First-principles data

Q: What does DFT (PBE) give for AgZr2 [#65]?
A: The formation energy is 0.05 eV/atom.